Calculated properties

With r2SCAN on HSE06 geometries, we obtain for an aluminum–oxygen divacancy in θ-alumina (C2/m) (charge 0, spin 1/2, on the Al site with 4 O at a mean 1.77 Å and the O site with 3 Al at a mean 1.83 Å, about Cs symmetry, nucleus: Al with 4 O at 1.75 to 1.80 Å, 4.32 Å from the atom with the most spin, mean of 2 alike) a quadrupole coupling eQVzz/h of ²⁷Al of 5.28 MHz and a net spin on the atom (in its Voronoi cell) of 0.000 electrons.